DFT results

With PBE0-D3(BJ)//ωB97X-D3(BJ), we obtain for the gas-phase dissociative electron attachment e⁻ + SiMe3(OCH2CF3) → SiMe2(OCH2CF3) + CH3⁻ (remark: not checked against measurements) a reaction threshold energy from thermochemistry at 0 K of 3.91 eV. Calculations on the gas-phase dissociative electron attachment e⁻ + ZrCl2(OiPr) → ZrCl(OiPr) + Cl⁻ with B2GP-PLYP-D3(BJ)//ωB97X-D3(BJ) (remark: not checked against measurements; a ground state's spin is unsure) yield a reaction threshold energy from thermochemistry at 0 K of 1.92 eV. Calculations on the gas-phase ion-pair formation e⁻ + Cu(acac)(CNMe) → Cu(CNMe)⁺ + acac⁻ + e⁻ (CNMe: methyl isocyanide, acac: acetylacetonato) with B2GP-PLYP-D3(BJ)//ωB97X-D3(BJ) (remark: not checked against measurements) yield a reaction threshold energy from thermochemistry at 0 K of 7.29 eV. With r2SCAN-D4//ωB97X-D3(BJ), we obtain for dissociative electron ionisation of an isolated AsCl3 molecule into AsCl2⁺, atomic chlorine and 2 outgoing electrons (remark: not checked against measurements) a reaction threshold energy from thermochemistry at 0 K of 11.83 eV. Calculations on the dissociative attachment process e + SiOI → O⁻ + SiI in the gas phase with CCSD(T)//ωB97X-D3(BJ) (remark: not checked against measurements) yield a reaction threshold energy from thermochemistry at 0 K of 4.21 eV. With PBE0-D3(BJ)//ωB97X-D3(BJ), we obtain for the gas-phase dissociative ionization e⁻ + Zr(NMe2)4 → Zr(NMe2)3⁺ + NMe2 + 2 e⁻ (remark: not checked against measurements) a reaction threshold energy from thermochemistry at 0 K of 8.78 eV. Calculations on the gas-phase ion-pair formation e⁻ + InMe(NHMe) → In(NHMe)⁺ + CH3⁻ + e⁻ with r2SCAN-D4//ωB97X-D3(BJ) (remark: not checked against measurements) yield a reaction threshold energy from thermochemistry at 0 K of 8.08 eV. With PBE0-D3(BJ)//ωB97X-D3(BJ), we obtain for the gas-phase ion-pair formation e⁻ + n-C3F7 → C3F6⁺ + F⁻ + e⁻ (parent molecule: heptafluoropropyl radical) (remark: not checked against measurements) a reaction threshold energy from thermochemistry at 0 K of 9.55 eV. Calculations on the gas-phase dissociative ionization e⁻ + GeMe2Cl2 → GeMe2Cl + Cl⁺ + 2 e⁻ with r2SCAN-D4//ωB97X-D3(BJ) (remark: not checked against measurements) yield a reaction threshold energy from thermochemistry at 0 K of 17.24 eV. With ωB97M-V//ωB97X-D3(BJ), we obtain for the gas-phase dissociative electron attachment e⁻ + PO2Cl → POCl + O⁻ (remark: not checked against measurements) a reaction threshold energy from thermochemistry at 0 K of 3.31 eV. Calculations on the gas-phase dissociative ionization e⁻ + SiH3(CH2tBu) → SiH3 + CH2tBu⁺ (rearranged) + 2 e⁻ with PBE0-D3(BJ)//ωB97X-D3(BJ) (remark: not checked against measurements) yield a reaction threshold energy from thermochemistry at 0 K of 9.89 eV. Calculations on the gas-phase dissociative electron attachment e⁻ + GeCl3(OMe) → GeCl3⁻ + OCH3 with PBE0-D3(BJ)//ωB97X-D3(BJ) (remark: not checked against measurements) yield a reaction threshold energy from thermochemistry at 0 K of -0.34 eV. Calculations on F atom elimination from AlFI2 upon gas-phase electron capture to leave the AlI2⁻ anion with B2GP-PLYP-D3(BJ)//ωB97X-D3(BJ) (remark: not checked against measurements) yield a reaction threshold energy from thermochemistry at 0 K of 3.84 eV. Calculations on the gas-phase ion-pair formation e⁻ + MoO2Cl2(py) → MoO2Cl(py)⁺ + Cl⁻ + e⁻ (py: pyridine) with r2SCAN-D4//ωB97X-D3(BJ) (remark: not checked against measurements) yield a reaction threshold energy from thermochemistry at 0 K of 6.66 eV. Calculations on electron-attachment-induced NH2 loss from gas-phase SiCl2(NH2) giving SiCl2⁻ with r2SCAN-D4//ωB97X-D3(BJ) (remark: not checked against measurements) yield a reaction threshold energy from thermochemistry at 0 K of 1.54 eV. Calculations on the reaction HfCl4(OH2)(g) + e⁻ → HfCl4⁺(g) + H2O(g) + 2e⁻ with PBE0-D3(BJ)//ωB97X-D3(BJ) (remark: not checked against measurements) yield a reaction threshold energy from thermochemistry at 0 K of 11.82 eV.